1. NbTa₂W₃ (space group #38): r2SCAN ΔH_f -0.1 eV atom⁻¹
2. Ga3As2Sb (space group P63mc): r2SCAN ΔH_f -0.3 eV atom⁻¹